Relaxed structures from a DFT study of the reaction In(CH3)3(g) → In(CH3)2* + CH3* (dissociative adsorption; In(CH3)2 goes to the P atom and CH3 to the Ga atom) at two bonded surface atoms (bare Ga and bare P) on clean GaP(110)

They can include metastable forms, forms that only their symmetry keeps from distorting, and reference structures, such as a clean host or a free molecule. Many lattices were held, and may come from another functional. Learned potentials proposed many of the starting structures, and made any amorphous part.

A slab (3 C, 30 Ga, 21 H, 1 In and 30 P atoms), relaxed in r2SCAN+rVV10 with the first 24 atoms held:
85
Lattice="11.5332 0 0 0 10.8736 0 0 0 27.5" pbc="T T F"
H 1.922 3.625 6
H 5.767 3.625 6
H 9.611 3.625 6
H 1.922 9.062 6
H 5.767 9.062 6
H 9.611 9.062 6
H 0 0.534 6.114
H 3.844 0.534 6.114
H 7.689 0.534 6.114
H 0 5.97 6.114
H 3.844 5.97 6.114
H 7.689 5.97 6.114
P 0 1.359 7.282
P 3.844 1.359 7.282
P 7.689 1.359 7.282
Ga 1.922 2.718 7.282
Ga 5.767 2.718 7.282
Ga 9.611 2.718 7.282
P 0 6.796 7.282
P 3.844 6.796 7.282
P 7.689 6.796 7.282
Ga 1.922 8.155 7.282
Ga 5.767 8.155 7.282
Ga 9.611 8.155 7.282
P 1.925 4.017 9.215
P 5.769 4.003 9.23
P 9.611 4.01 9.221
Ga 3.854 5.372 9.178
Ga 7.686 5.37 9.176
Ga 11.53 5.369 9.174
P 1.924 9.45 9.217
P 5.769 9.447 9.221
P 9.609 9.454 9.214
Ga 0 10.809 9.176
Ga 3.848 10.808 9.171
Ga 7.687 10.815 9.18
P 3.851 1.289 11.107
P 7.687 1.28 11.126
P 11.532 1.281 11.123
Ga 1.921 2.645 11.107
Ga 9.605 2.649 11.128
P 3.849 6.707 11.132
P 7.697 6.709 11.125
P 11.526 6.712 11.118
Ga 1.923 8.069 11.103
Ga 5.776 8.075 11.118
Ga 9.609 8.088 11.109
Ga 5.777 2.661 11.16
P 1.921 4.046 13.025
P 1.925 9.46 13.026
P 5.795 9.456 13.046
P 9.601 9.475 13.03
Ga 3.87 10.781 13.028
P 5.779 3.988 13.094
P 9.604 4.012 13.064
Ga 3.885 5.373 13.12
Ga 7.669 5.378 13.109
Ga 11.516 5.384 13.099
Ga 0 10.816 13.094
Ga 7.688 10.872 13.133
Ga 1.821 2.323 14.549
Ga 1.913 7.701 14.524
Ga 9.61 7.73 14.543
Ga 9.585 2.256 14.595
Ga 5.78 7.718 14.582
P 3.875 1.317 14.917
Ga 5.895 2.679 15.068
P 7.682 1.136 15.172
P 11.521 1.117 15.175
P 3.835 6.598 15.162
P 7.706 6.583 15.161
P 11.529 6.583 15.151
H 6.18 9.607 16.467
C 5.704 3.624 16.792
H 4.764 4.177 16.841
H 6.528 4.326 16.94
In 3.864 0.024 17.1
C 5.485 9.487 17.303
H 5.096 8.467 17.352
H 5.732 2.888 17.605
H 1.383 0.332 18.151
H 6.037 9.688 18.226
C 2.359 0.689 18.485
H 2.342 1.781 18.484
H 2.554 0.327 19.495

A slab (3 C, 30 Ga, 21 H, 1 In and 30 P atoms), relaxed in r2SCAN+rVV10 with the first 24 atoms held:
85
Lattice="11.5332 0 0 0 10.8736 0 0 0 27.5" pbc="T T F"
H 1.922 3.625 6
H 5.767 3.625 6
H 9.611 3.625 6
H 1.922 9.062 6
H 5.767 9.062 6
H 9.611 9.062 6
H 0 0.534 6.114
H 3.844 0.534 6.114
H 7.689 0.534 6.114
H 0 5.97 6.114
H 3.844 5.97 6.114
H 7.689 5.97 6.114
P 0 1.359 7.282
P 3.844 1.359 7.282
P 7.689 1.359 7.282
Ga 1.922 2.718 7.282
Ga 5.767 2.718 7.282
Ga 9.611 2.718 7.282
P 0 6.796 7.282
P 3.844 6.796 7.282
P 7.689 6.796 7.282
Ga 1.922 8.155 7.282
Ga 5.767 8.155 7.282
Ga 9.611 8.155 7.282
P 1.922 4.012 9.214
P 5.765 4.018 9.213
P 9.611 4.017 9.21
Ga 0.002 5.376 9.177
Ga 3.84 5.379 9.18
Ga 7.688 5.38 9.18
P 5.766 9.439 9.227
P 9.609 9.446 9.223
P 1.924 9.451 9.219
Ga 3.851 10.803 9.173
Ga 7.683 10.799 9.17
Ga 11.531 10.802 9.172
P 0.002 1.262 11.126
P 3.845 1.263 11.128
P 7.687 1.274 11.117
Ga 1.924 2.634 11.102
Ga 5.757 2.639 11.098
Ga 9.617 2.632 11.089
P 0.008 6.728 11.117
P 3.841 6.725 11.121
P 7.684 6.72 11.124
Ga 1.927 8.1 11.13
Ga 9.609 8.08 11.127
Ga 5.763 8.091 11.152
P 1.936 4.035 13.005
P 5.759 4.063 12.994
P 9.608 4.066 12.971
Ga 7.659 10.735 13.031
Ga 0.016 5.396 13.089
Ga 3.843 5.438 13.125
Ga 7.676 5.435 13.133
P 5.759 9.38 13.109
P 9.615 9.433 13.081
P 1.932 9.453 13.084
Ga 0 10.8 13.109
Ga 3.886 10.791 13.106
Ga 1.929 2.318 14.534
Ga 5.654 2.381 14.54
Ga 9.727 2.379 14.497
Ga 1.942 7.668 14.595
Ga 9.585 7.654 14.605
P 7.699 1.317 14.967
Ga 5.749 7.955 15.047
P 0.016 1.169 15.165
P 3.827 1.158 15.172
P 0.002 6.542 15.154
P 3.85 6.545 15.172
P 7.665 6.546 15.169
H 5.95 10.189 16.25
H 10.107 9.663 16.408
C 5.793 9.174 16.647
H 4.865 9.212 17.222
In 7.905 0.129 17.277
H 9.046 8.523 17.31
H 6.597 8.826 17.307
C 9.476 9.527 17.29
H 10.107 9.654 18.174
H 5.857 1.56 18.32
C 6.837 1.304 18.725
H 7.388 2.224 18.929
H 6.711 0.75 19.656

A slab (3 C, 30 Ga, 21 H, 1 In and 30 P atoms), relaxed in r2SCAN+rVV10 with the first 24 atoms held:
85
Lattice="11.5332 0 0 0 10.8736 0 0 0 27.5" pbc="T T F"
H 1.922 3.625 6
H 5.767 3.625 6
H 9.611 3.625 6
H 1.922 9.062 6
H 5.767 9.062 6
H 9.611 9.062 6
H 0 0.534 6.114
H 3.844 0.534 6.114
H 7.689 0.534 6.114
H 0 5.97 6.114
H 3.844 5.97 6.114
H 7.689 5.97 6.114
P 0 1.359 7.282
P 3.844 1.359 7.282
P 7.689 1.359 7.282
Ga 1.922 2.718 7.282
Ga 5.767 2.718 7.282
Ga 9.611 2.718 7.282
P 0 6.796 7.282
P 3.844 6.796 7.282
P 7.689 6.796 7.282
Ga 1.922 8.155 7.282
Ga 5.767 8.155 7.282
Ga 9.611 8.155 7.282
P 1.922 4.012 9.214
P 5.765 4.018 9.213
P 9.61 4.016 9.21
Ga 0.002 5.376 9.178
Ga 3.841 5.38 9.181
Ga 7.688 5.38 9.18
P 5.766 9.439 9.228
P 9.61 9.447 9.223
P 1.924 9.451 9.22
Ga -0.001 10.803 9.173
Ga 3.85 10.803 9.173
Ga 7.683 10.8 9.172
P 0.001 1.261 11.128
P 3.844 1.263 11.128
P 7.686 1.272 11.123
Ga 1.924 2.633 11.102
Ga 5.758 2.639 11.098
Ga 9.616 2.631 11.09
P 0.008 6.727 11.119
P 3.841 6.726 11.122
P 7.686 6.721 11.123
Ga 1.927 8.1 11.131
Ga 9.61 8.083 11.128
Ga 5.764 8.091 11.152
P 1.936 4.034 13.004
P 5.759 4.064 12.992
P 9.609 4.064 12.972
Ga 7.657 10.737 13.046
Ga 0.017 5.395 13.092
Ga 3.842 5.437 13.125
Ga 7.679 5.434 13.13
P 5.757 9.379 13.111
P 9.613 9.434 13.081
P 1.93 9.454 13.086
Ga 3.884 10.791 13.106
Ga 11.532 10.802 13.115
Ga 1.928 2.316 14.533
Ga 5.653 2.381 14.536
Ga 9.726 2.38 14.504
Ga 1.939 7.669 14.596
Ga 9.585 7.654 14.605
P 7.696 1.323 14.981
Ga 5.744 7.948 15.043
P 0.016 1.169 15.17
P 3.827 1.157 15.171
P 0.001 6.541 15.156
P 3.844 6.542 15.174
P 7.664 6.544 15.166
H 5.946 10.175 16.243
H 10.024 9.615 16.273
C 5.815 9.161 16.647
C 9.5 9.532 17.23
In 7.9 0.104 17.278
H 6.648 8.811 17.27
H 4.911 9.184 17.259
H 9.104 8.524 17.373
H 10.228 9.74 18.018
H 5.851 1.46 18.416
C 6.842 1.201 18.791
H 7.383 2.118 19.035
H 6.742 0.597 19.694

A slab (3 C, 30 Ga, 21 H, 1 In and 30 P atoms), relaxed in r2SCAN+rVV10 with the first 24 atoms held:
85
Lattice="11.5332 0 0 0 10.8736 0 0 0 27.5" pbc="T T F"
H 1.922 3.625 6
H 5.767 3.625 6
H 9.611 3.625 6
H 1.922 9.062 6
H 5.767 9.062 6
H 9.611 9.062 6
H 0 0.534 6.114
H 3.844 0.534 6.114
H 7.689 0.534 6.114
H 0 5.97 6.114
H 3.844 5.97 6.114
H 7.689 5.97 6.114
P 0 1.359 7.282
P 3.844 1.359 7.282
P 7.689 1.359 7.282
Ga 1.922 2.718 7.282
Ga 5.767 2.718 7.282
Ga 9.611 2.718 7.282
P 0 6.796 7.282
P 3.844 6.796 7.282
P 7.689 6.796 7.282
Ga 1.922 8.155 7.282
Ga 5.767 8.155 7.282
Ga 9.611 8.155 7.282
P 1.923 4.016 9.21
P 5.767 4.017 9.213
P 9.611 4.011 9.216
Ga 3.845 5.38 9.18
Ga 7.692 5.38 9.181
Ga 11.531 5.377 9.179
P 1.923 9.446 9.225
P 5.767 9.439 9.228
P 9.609 9.451 9.219
Ga 0.001 10.803 9.174
Ga 3.85 10.8 9.171
Ga 7.683 10.804 9.174
P 0 1.261 11.13
P 3.847 1.272 11.121
P 7.689 1.263 11.129
Ga 1.917 2.632 11.09
Ga 5.776 2.639 11.098
Ga 9.61 2.634 11.105
P 3.847 6.722 11.124
P 7.692 6.726 11.122
P 11.525 6.728 11.12
Ga 1.923 8.084 11.133
Ga 9.606 8.101 11.132
Ga 5.769 8.091 11.153
P 9.597 4.033 13.008
P 1.923 4.068 12.971
P 5.774 4.063 12.992
Ga 3.877 10.737 13.042
Ga 3.855 5.435 13.131
Ga 7.691 5.437 13.126
Ga 11.514 5.399 13.095
P 1.921 9.433 13.088
P 5.777 9.38 13.111
P 9.604 9.454 13.086
Ga 0.002 10.802 13.119
Ga 7.651 10.792 13.109
Ga 9.602 2.316 14.54
Ga 1.804 2.384 14.501
Ga 5.877 2.38 14.536
Ga 1.95 7.656 14.621
Ga 9.592 7.671 14.597
P 3.832 1.324 14.973
Ga 5.788 7.95 15.044
P 7.702 1.157 15.175
P 11.518 1.172 15.174
P 3.872 6.542 15.169
P 7.688 6.542 15.174
P 11.531 6.543 15.161
H 5.529 10.167 16.242
H 1.494 9.635 16.345
C 5.738 9.166 16.65
H 6.682 9.248 17.193
In 3.638 0.128 17.282
H 2.545 8.505 17.276
H 4.968 8.788 17.332
C 2.092 9.499 17.251
H 1.424 9.601 18.108
H 5.673 1.557 18.336
C 4.676 1.336 18.72
H 4.136 2.274 18.865
H 4.762 0.822 19.678
